At the r²SCAN level, a regular Si atom (as a self-trapping site) near the interface of Si4O5N2 on Si(001) (1.8 Å into the amorphous Si4O5N2 from interface 1, at a site bonded to 4 N, Fermi level at the VBM of Si) (remark: one site in one model; leaves out a rebonding of the stack that the other functionals include; not checked against measurements) shows a formation energy of the 0 charge state from the as-built neutral site of 0.00 eV.
At the HSE level, a regular Ge-Ge bond near the interface of GeO2 on Ge(001) (model 2) (0.0 Å into the Ge from interface 1, at a site bonded to 3 Ge + 1 O, Fermi level at the VBM of Ge) (remark: one site in one model; not checked against measurements) shows a formation energy of the 0 charge state from the as-built neutral site of 0.00 eV.
According to HSE, a regular Si atom (as a self-trapping site) near the interface of SiO2 on the polar faces of 4H-SiC (1.4 Å into the amorphous SiO2 from interface 1, the Si face, (0001), of 4H-SiC against SiO2, at a site bonded to 4 O, Fermi level at the VBM of 4H-SiC) (remark: one site in one model; not checked against measurements) has a formation energy of the 0 charge state from the as-built neutral site of 0.00 eV.